With r2SCAN, we obtain for Ba2SrBiO6 (space group P21/c) a rms displacement along one axis at 298 K (Ba) of 0.106 Å, a rms displacement along one axis at 298 K (Sr) of 0.085 Å, a rms displacement along one axis at 298 K (Bi) of 0.076 Å and a rms displacement along one axis at 298 K (O) of 0.125 Å.
With r2SCAN+U, we obtain for MgGaMoO4 (space group No. 74) a rms displacement along one axis at 298 K (Mg) of 0.070 Å, a rms displacement along one axis at 298 K (Ga) of 0.060 Å, a rms displacement along one axis at 298 K (Mo) of 0.056 Å and a rms displacement along one axis at 298 K (O) of 0.069 Å.
With r2SCAN+rVV10, we obtain for β-ZrNI a rms displacement along one axis at 298 K (Zr) of 0.069 Å, a rms displacement along one axis at 298 K (N) of 0.077 Å and a rms displacement along one axis at 298 K (I) of 0.087 Å.
Calculations on KCaVO4 (space group No. 63) with r2SCAN yield a rms displacement along one axis at 298 K (K) of 0.117 Å, a rms displacement along one axis at 298 K (Ca) of 0.093 Å, a rms displacement along one axis at 298 K (V) of 0.076 Å and a rms displacement along one axis at 298 K (O) of 0.112 Å.